Calculated properties

pyridine adsorbed on β-Si3N4(0001) with 6.0 Cl and 6.0 NH per nm², adsorbed as the whole molecule, 0.67 per square nanometre by r2SCAN+rVV10 → smallest interatomic distance between non-bonded adsorbate H and surface Cl atoms 2.91 Å
monoclinic hafnia in P21/c, pair made of an interstitial H atom and Ta replacing Hf, spin state with total moment 0 μB for defect charge 0 and 1 μB for defect charge -1 by HSE06 hybrid DFT (remark: the host also self-traps holes; such energies were too low in their lab check) → vertical emission energy for radiative capture of a hole by the defect in charge state -1 4.10 eV
gas-phase formation of TaBrCl4 and HBr from TaBr2Cl3 and HCl by protonolysis by CCSD(T)//ωB97X-D3(BJ) (remark: the same calculation in ωB97M-V missed its lab check on transition metals' reaction enthalpies) → ΔH_rxn at 298 K 0.7 kJ mol⁻¹
glassy Zn2SiO4, reaction Si-O + CH3OH → Si-OCH3 + H-O of one molecule with one Si-O bond, at the transition state, for one typical 1.65 Å Si–O bond, with the attacked Si bonded to 4 O and the leaving O to 1 Si and 2 Zn at 90° and 161° to the bond by r2SCAN+rVV10 (remark: a learned potential made the glass; other bonds change too; the attacked bond doesn't fully break) → q_Bader(attacked Si) 3.20 e, partial charge (Bader) on the leaving O -1.48 e, Bader charge on the O atom of the molecule -1.26 e, net atomic charge of the transferred H from Bader analysis 0.65 e
the reaction SiH4* → SiH3* + H* on Si-terminated NbSi2(10-12) precovered with 13.7 Si per nm², 1.53 nm² cell by rev-vdW-DF2 (remark: this method missed its lab check on clean surfaces' barriers; the layer has a lower arrangement that the search missed; it binds differently on the clean surface) → transition-state energy relative to that on the clean surface, both referenced to the gas phase 1.14 eV
fluorinated MgO(111), with 13.1 F per nm², reaction Mg* + 2 F* + 2 SiCl4(g) → Mg vacancy + MgCl2(g) + 2 SiFCl3(g) at a top Mg atom (originally bonded to 3 O and 3 F), lateral cell area of 1.22 nm² by rev-vdW-DF2//r2SCAN+rVV10 (remark: r2SCAN+rVV10 missed its lab check on which materials etch) → overall reaction energy, normalized per atom removed 5.06 eV
c-boron nitride, pair made of an interstitial H atom and an interstitial H atom, charge +1, spin 1/2, about C3v symmetry, nucleus: N with 4 B at 1.56 to 1.61 Å and 1 H at 1.68 Å, 1.68 Å from the atom with the most spin, mean of 3 alike by HSE06 hybrid DFT (remark: this charge is never the stable one) → isotropic ¹⁴N hfcc 15.6 MHz, ¹⁴N dipolar HFCC A_dip (A∥ = A_iso + 2A_dip) 3.91 MHz, ¹⁴N quadrupole coupling constant e²qQ/h -0.59 MHz, asymmetry of the EFG tensor 0.28, N↑ − N↓ in the atom's Voronoi cell 0.063 electrons, site-projected net spin of s character (PAW sphere) 0.006 electrons
ordered Hf0.5Zr0.5O2 in Pc, pair made of F replacing O and Al replacing Hf, polar orthorhombic phase, Hf and Zr in alternate (001) planes, charge +1, spin 1/2, on the O site with 2 Hf and 1 Zr at a mean 2.11 Å, about C1 symmetry, nucleus: F with 1 Hf at 2.08 Å and 1 Zr at 2.21 Å, part of the defect, 2.61 Å from the atom with the most spin by HSE06 hybrid DFT (remark: a lower, rearranged state exists) → N↑ − N↓ in the atom's Voronoi cell 0.004 electrons, spin-up minus spin-down p occupation in the atom's PAW sphere 0.004 electrons
low quartz (silica), pair made of P replacing Si and P replacing Si, net magnetization 1 μB (q = -1), 0 μB (q = -2), metastable geometry for q = -2 by DD-r2SCAN (remark: one charge is never the lowest (negative U); it has rearranged away from the named sites; such values missed their lab check) → vertical photoionisation energy for electron release from charge state -2 4.73 eV, vertical emission energy for radiative capture of a hole by the defect in charge state -2 5.85 eV
amorphous ternary oxide containing indium and gallium in a mole ratio of 1 to 5, O atom (bonded to 3 Ga; 3.08 Å from the defect) at interstitial H (charge -1; as a hydroxyl; nearest metals Ga at 2.2 Å, Ga at 2.3 Å, Ga at 2.3 Å, Ga at 2.6 Å and Ga at 2.7 Å) by r2SCAN meta-GGA (remark: such values missed their lab check; a learned potential made the glass; metals trap two of the electrons, and in HSE06 such forms are almost never as stable as charge +1; includes a lasting rearrangement of the glass) → ¹⁷O quadrupolar coupling constant C_Q 4.23 MHz, asymmetry ηQ of the quadrupole coupling tensor 0.69
cubic tantalum carbide in Fm-3m, unsupported 1.79-nm-thick nanosheet with (100) faces, made, 8-layer slab at 300 K, current in the [001] direction by RPBE on rescaled r2SCAN geometries (remark: not checked against measurements) → ballistic conductance per width G/W at -0.2 eV relative to the Fermi level 20.1 G₀/nm, ballistic conductance per width G/W at -0.1 eV relative to the Fermi level 20.8 G₀/nm, ballistic conductance per width G/W at +0.1 eV relative to the Fermi level 22.5 G₀/nm, ballistic conductance per width G/W at +0.2 eV relative to the Fermi level 23.2 G₀/nm
amorphous ternary oxide containing gallium and zinc in a mole ratio of 1 to 1, Ga atom (bonded to 4 O; 2.73 Å from the defect) at interstitial H (charge -1; as H on metal; nearest metals Ga at 1.5 Å, Zn at 2.1 Å, Ga at 2.7 Å, Zn at 2.9 Å and Ga at 3.1 Å) by r2SCAN meta-GGA (remark: such values missed their lab check; a learned potential made the glass; usually not the lowest form at this charge) → C_Q(⁷¹Ga) -11.4 MHz, asymmetry ηQ of the quadrupole coupling tensor 0.83
N diffusion along the coincidence interface of Ru(0001) with Ta-terminated WC-type TaN(0001), domain-matched at 16:13 surface unit cells, 13.9° twist, TaN carrying strains of 2.2% and 2.2% by RPBE (remark: the same calculation in r2SCAN missed its lab check; an idealized interface) → [2-1-10] diffusion activation energy, migration plus any defect formation 2.19 eV, [01-10] diffusion activation energy, migration plus any defect formation 2.19 eV, minimum activation energy over directions, referenced to bulk diffusion 1.31 eV, activation energy in the easiest direction minus the bulk value, plus the segregation energy -1.55 eV
otherwise clean Si(001)-2×1, band of the Si-Si stretch of Si bonded to two Si (mixed with the motion of the slab's own bonds; one mode per cell) at the reacting site after the step SiH2* → Si* + H2(g) (bridging the two atoms of one dimer (Si and Si)), 2.4 nm² cell by r2SCAN+rVV10 (remark: the product may have lower forms) → contribution of the assigned motion to the band 78 %
gaseous RuMe2, name: dimethylruthenium by binary-encounter-Bethe (BEB) theory on Hartree-Fock orbitals with an ωB97M-V threshold (remark: not checked against measurements) → Maxwell-averaged electron ionisation rate coefficient ⟨σv⟩ at Te = 2 eV 8.1e-16 m³/s, Maxwell-averaged electron ionisation rate coefficient ⟨σv⟩ at Te = 3 eV 4.7e-15 m³/s, Maxwell-averaged electron ionisation rate coefficient ⟨σv⟩ at Te = 5 eV 2.4e-14 m³/s
hydroxylated α-Al2O3(0001), with 15.3 bridging OH per nm², band of the bend of OH bonded to two Al (the highest in wavenumber of 3 such; one mode per cell) at the reacting site before the step O-SiMe3* + AlMe3 → O-AlMe2* + SiMe4 (earlier: SiMe3(NMe2) binds at O-H and loses NMe2 as HNMe2), 1.4 nm² cell by DFT (PBEsol) (remark: not checked against measurements) → out-of-plane IR intensity per cell 70 km/mol
stibnite antimony sulfide, Be replacing Sb, at the 4c position, 6 × S at ⟨d⟩ = 2.84 Å, Δμ = 0 for every species exchanged, relative to its elemental phase by r2SCAN+rVV10 with HSE06 band edges (remark: not checked against measurements) → E_form (EF at midgap) -0.74 eV, defect charge state q (EF at midgap) -1 e
rhombohedral LAO, W replacing La by HSE06 hybrid DFT → shortest W–O bond length, q = +3 1.72 Å, W displacement from the ideal lattice site, charge state +3 0.64 Å, shortest W–O bond length, q = +1 1.99 Å, W displacement from the ideal lattice site, charge state +1 0.88 Å, shortest W–O bond length, q = 0 2.04 Å, W displacement from the ideal lattice site, charge state 0 0.93 Å
bare InP(110) surface, O atom (bonded to C, and to In of the surface) of intact adsorbed HCOOH, adsorbate coverage of 0.68 per nm² by r2SCAN on r2SCAN+rVV10 geometries → ground-state Bader charge of O -1.24 e
glassy Hf2Si2O5N2, reaction Si-N + HBr → Si-Br + H-N of one molecule with one Si-N bond, lowest value found among bonds of this type by r2SCAN on r2SCAN+rVV10 geometries (remark: the same calculation in r2SCAN+rVV10 missed its lab check on reaction energies; a learned potential made the glass; the search is unsure in glasses with a metal) → net reaction energy E_rxn (reference: molecule in vacuum and empty glass matrix, negative values favorable) -0.13 eV
cubic Y2O3 in Ia-3, W migration by the interstitial mechanism, path: the lowest for long-range travel, charge +2 by DFT (PBEsol) (remark: the supercell may bias an open shell's anisotropy; not checked against measurements) → strain derivative of the migration barrier for biaxial strain in the (001) plane (tensile positive), minimum over orientations -130 meV/%, strain derivative of the migration barrier for biaxial strain in the (001) plane (tensile positive), maximum over orientations 29 meV/%, (∂Em/∂ε)_min over orientations, uniaxial stress along [110], tension positive -117 meV/%, upper limit over orientations of the slope of hopping barrier versus tensile strain, uniaxial loading along [110] 86 meV/%
reaction Rh(cod)(Cp)* → Rh(cyclo[CCH2CH2CHCHCH2CH2CH])(Cp)* + H* on Rh(211) precovered with 7.9 NH per nm², 1.78 nm² cell, cod: 1,5-cyclooctadiene by harmonic transition-state theory on RPBE//rev-vdW-DF2 (remark: may be too fast, as any rise to the separated fragments isn't counted) → log10 γ (reaction probability per gas-phase collision with the surface, no blocking by the layer, 300 °C) -25.9
zinc substituting for hafnium near the interface of amorphous HfO2 on amorphous InGaZn4O7, interface 1, depth 2.5 Å into a-HfO2, 7 oxygen neighbors by r2SCAN meta-GGA (remark: one site in one model; shallow levels aren't counted) → thermodynamically stable charge state with EF at the valence band maximum of amorphous InGaZn4O7 2 e, q(EF = E_CBM), a-InGaZn4O7 -2 e
[Ta(C5H9NO2)(OH)5](aq), octahedral, singlet, ligand bound by 1 carboxyl O, protonated at amine N; ligand, in any protonation state: L-prolinate by ωB97M-V/SMD//B3LYP-D4 with no outer waters → ligand carboxyl O–Ta Wiberg bond order 0.35, Ta–OH Wiberg bond index (min) 0.73, WBI_max(Ta–OH) 0.88